Computed values

isolated Xe⁰–Au⁰ atom pair, pair energy minus the sum of the isolated-atom energies, lowest state found
functional: scalar-relativistic MP2
remark: not checked against measurements; less sure, as one determinant describes the pair poorly
potential energy of interaction with the atoms 0.8 Å apart: 905.2 eV
potential energy of interaction with the atoms 0.9 Å apart: 569.7 eV

gas-phase ion-pair process e⁻ + Ga(NH₂)₂ → Ga(NH₂)⁺ + NH₂⁻ + e⁻
functional: CCSD(T)//ωB97X-D3(BJ)
remark: not checked against measurements
thermodynamic threshold energy at 0 K: 9.50 eV

H-covered Si(001)-2×1, strained by +3.0% in its plane, reaction SiCl2(g) + H* → SiHCl2* (insertion in a surface bond) at a surface Si atom, 2.51 nm² cell
functional: transition-state theory on rev-vdW-DF2//r²SCAN+rVV10
remark: not checked against measurements
log10 of the rate constant in s⁻¹ from the adsorbed state at 800 °C: 9.1
log10 of the rate constant in s⁻¹ from the adsorbed state at 1000 °C: 9.6

transition state of the gas-phase reaction Hf(MeCp)2(CH3)2 + Si(NH2)4 → Hf(NHSi(NH2)3)(MeCp)(CH3)2 + MeCpH, singlet path; second reactant: a molecular model of an amino group; surface modeled: silicon nitride; MeCpH: 1-methylcyclopentadiene
functional: ωB97X-D3(BJ)
remark: another of the model's groups binds in the highest saddle, which may lie too low
Hf···C separation in the bond undergoing cleavage: 3.12 angstrom
breaking-bond Hf-C MBO: 0.43
H···N separation in the bond undergoing cleavage: 1.35 angstrom
breaking-bond H-N MBO: 0.34
r_Hf–N (forming bond): 2.25 angstrom
Mayer bond order of the forming Hf-N bond: 0.61

C₆H₆ bound to the Si-terminated (210) face of TiSi (unit cell with b < c < a)
functional: RPBE//rev-vdW-DF2
remark: the same calculation in rev-vdW-DF2 missed its lab check
adsorption energy (negative values indicate binding): 0.22 eV
reaction energy of formation from gaseous CH₄ and gaseous H₂: 7.22 eV

wurtzite AlN in P63mc, Zn on Al's site next to interstitial H, in its lowest form at each charge
functional: HSE
remark: not checked against measurements
min eig(Pij), elastic dipole tensor, q = +1, EF − E_VBM = 0 (positive for expansion): 3.4 eV
elastic dipole tensor, middle principal component, q = +1, EF at VBM, positive if the defect expands the lattice: 9.4 eV
largest principal value of the elastic dipole tensor in charge state +1 with the Fermi level at the VBM (positive for lattice expansion): 20.3 eV

reaction Ru(dmbd)(CO)3* → Ru(CO)3* + dmbd* on Ru(0001) precovered with 0.6 dmbd per nm², 1.59 nm² cell, dmbd: 2,3-dimethylbutadiene
functional: rev-vdW-DF2
remark: DFT didn't follow the whole path
Ru-C separation at the saddle point for the dissociating bond: 2.16 angstrom
rigid-slab imaginary frequency at the first-order saddle point, given as a positive number: 69 cm⁻¹
net Bader charge of the adsorbate at the transition state: -1.55 e
zero-point energy correction to the forward activation energy: -0.06 eV

low-density a-InGaZnO₄ model with ρ = 5.24 g·cm⁻³, Zn atom (bonded to 4 O and 1 H; to 4 O without the defect; 1.84 Å from the defect) at an O vacancy holding one H (charge -1; as H on metal; the missing O was bonded to 1 In, 1 Ga and 1 Zn; nearest metals In at 1.5 Å, Ga at 1.7 Å, Zn at 1.9 Å, Zn at 3.4 Å and Zn at 3.4 Å)
functional: HSE06 on r²SCAN geometries
remark: such values missed their lab check; a learned potential made the glass; metals trap two of the electrons, and in HSE06 such forms are almost never as stable as charge +1; the sign means little, as η is near 1
C_Q (e²qQ/h) of ⁶⁷Zn: -26.5 MHz

hydroxylated rutile SnO2(110), with 4.7 terminal OH and 4.7 bridging OH per nm², after adsorbing 3.1 HCl per nm², 1.29 nm² surface cell
functional: HSE06//r²SCAN+rVV10
remark: sensitive to the slab's thickness
valence-band maximum (VBM) of the upper half-slab on the absolute vacuum scale: -8.10 eV
E_CBM − E_vac for the slab's top half: -5.48 eV

F on O's site in amorphous In-Ga oxide (In:Ga = 1:1), at an O site originally bonded to Ga at 1.88 Å, Ga at 1.90 Å, In at 2.18 Å
functional: DD-PBE0
remark: a learned potential made the glass; not checked against measurements; one site in one model; may include the glass's own relaxation
(+/-) charge transition level below the CBM: -0.28 eV

SrCu₂Ge₂ in I4/mmm, crystal structure from r2SCAN
functional: r²SCAN + SOC
resistivity–mean free path product for transport along a, constant-λ approximation: 14.8 ×10⁻¹⁶ Ω m²
resistivity–mean free path product for transport along c, constant-λ approximation: 10.5 ×10⁻¹⁶ Ω m²
resistivity scaling figure of merit ρλ (constant-λ approximation, from orientation-averaged σ): 13.0 ×10⁻¹⁶ Ω m²

anion fragmentation (MgBr(OH)⁻ → MgBr + OH⁻, gas phase)
functional: ωB97M-V//ωB97X-D3(BJ)
remark: not checked against measurements
dissociation energy at 0 K: 3.55 eV